Computed values

B2H6 at the mono-H-terminated Si(110) surface, one H per topmost Si, molecularly adsorbed at 0.80 per nm² | RPBE-D3//r²SCAN+rVV10 (remark: not checked against measurements) | E_ads (negative for stable adsorption) -0.19 eV
amorphous Al2O3 with 7.2 OH per nm², MoO2Cl2 adsorbed on a full inhibitor layer of ethanol (bound by EtOH + OH* → C2H5O* + H2O; 5.4 per nm²), 1.11 nm² cell | ωB97M-V//r²SCAN+rVV10 (remark: not checked against measurements; one patch of a glass that a learned potential made; the slab has a lower form) | adsorption energy for molecular (undissociated) adsorption, negative if favorable -0.99 eV
gas-phase dissociative attachment (e + SeH(CF3) → CF3⁻ + SeH) | PBE0-D3(BJ)//ωB97X-D3(BJ) (remark: not checked against measurements) | reaction threshold energy from thermochemistry at 0 K 1.14 eV
the reaction CCHCHCO* → CCHCHC* + O* on Ni(111) | harmonic transition-state theory on r²SCAN+rVV10//rev-vdW-DF2 (remark: the same calculation in rev-vdW-DF2 missed its lab check on barriers) | log10 of the forward rate constant in s⁻¹ at 200 °C 2.1 | log10 of the forward rate constant in s⁻¹ at 300 °C 4.0 | log10 of the forward rate constant in s⁻¹ at 400 °C 5.3 | log10 of the reverse rate coefficient in s⁻¹ per surface site at 300 °C, for unit coverages of the reacting species 0.6